Relaxed structures from a DFT study of the gas-phase protolysis Sc(N(CH3)2)3 + N2H4 → Sc(N(CH3)2)2(NH2NH) + HN(CH3)2

They can include metastable forms and fragments. Learned potentials proposed many of the starting structures.

A free molecule (4 C, 15 H, 4 N and 1 Sc atoms, singlet), relaxed in ωB97X-D3(BJ):
24
pbc="F F F"
Sc -0.53 -0.11 0.063
C -0.73 2.554 1.423
H -0.95 3.518 0.919
H -1.698 2.059 1.615
H -0.279 2.803 2.407
N 0.13 1.7 0.626
C 1.399 2.338 0.352
H 2.045 1.684 -0.256
H 1.278 3.29 -0.207
H 1.957 2.58 1.281
C -0.072 -2.507 -1.693
H -1.109 -2.618 -1.331
H -0.11 -2.507 -2.803
H 0.488 -3.417 -1.392
N 0.526 -1.296 -1.165
C 1.884 -1.128 -1.634
H 2.538 -1.974 -1.335
H 1.94 -1.052 -2.74
H 2.332 -0.208 -1.221
N -2.411 -0.656 0.551
H -3.4 -0.839 0.634
N -1.654 -1.202 1.647
H -1.69 -2.215 1.709
H -1.885 -0.798 2.55

The products' complex (6 C, 22 H, 5 N and 1 Sc atoms, singlet), relaxed in ωB97X-D3(BJ):
34
pbc="F F F"
Sc -0.626 -0.092 -0.384
C 1.171 0.517 2.108
H 1.963 0.057 1.499
H 1.06 1.563 1.792
H 1.474 0.476 3.17
N -0.085 -0.202 1.861
C -0.023 -1.607 2.284
H 0.24 -1.71 3.352
H -0.992 -2.086 2.09
H 0.739 -2.119 1.677
C -1.371 2.749 0.305
H -0.802 3.385 1.021
H -2.059 2.119 0.901
H -2.008 3.441 -0.287
N -0.516 1.929 -0.519
C 0.366 2.724 -1.339
H 0.987 2.08 -1.983
H -0.188 3.416 -2.01
H 1.058 3.356 -0.738
C 0.82 -2.601 -1.346
H 1.514 -3.213 -0.728
H -0.203 -2.956 -1.127
H 1.038 -2.855 -2.406
N 0.935 -1.187 -1.077
C 2.266 -0.697 -1.338
H 2.337 0.383 -1.116
H 2.575 -0.832 -2.398
H 3.038 -1.208 -0.72
N -2.426 -0.996 -0.027
H -3.307 -1.331 0.336
H -0.84 0.262 2.358
N -2.455 -0.842 -1.455
H -3.171 -0.206 -1.792
H -2.506 -1.718 -1.964

The reactants' complex (6 C, 22 H, 5 N and 1 Sc atoms, singlet), relaxed in ωB97X-D3(BJ):
34
pbc="F F F"
Sc -0.005 0.025 0.164
C 1.943 -0.458 2.617
H 2.162 -1.452 3.064
H 2.837 0.175 2.795
H 1.11 -0.014 3.188
N 1.605 -0.546 1.217
C 2.681 -1.105 0.425
H 3.605 -0.49 0.46
H 2.961 -2.129 0.751
H 2.385 -1.184 -0.639
C -0.88 1.376 -2.333
H -0.968 2.481 -2.386
H -1.794 1.008 -1.827
H -0.92 1.006 -3.382
N 0.306 0.937 -1.628
C 1.518 1.418 -2.252
H 1.552 2.526 -2.308
H 2.402 1.092 -1.68
H 1.639 1.046 -3.293
C -1.849 -0.196 2.414
H -2.854 -0.67 2.428
H -1.763 0.399 3.349
H -1.105 -1.013 2.491
N -1.62 0.593 1.222
C -2.566 1.675 1.095
H -2.533 2.367 1.963
H -2.352 2.273 0.194
H -3.615 1.316 1.016
N -0.097 -2.136 -2.044
H -0.683 -2.619 -2.717
H 0.138 -1.207 -2.39
N -0.798 -1.933 -0.813
H -1.802 -1.82 -0.938
H -0.645 -2.743 -0.22
